We ran DFT-PBEsol on the point defect C_N in rhombohedral ScAlN2 (R-3m) (sublattice concentration 1/14) and found that its unit-cell parameter a is 3.047 Å, its c is 14.70 Å, its mean dopant-site bond length (CN = 6) is 2.157 Å and its ΔV/V (per-atom volumes) is 0.940 %.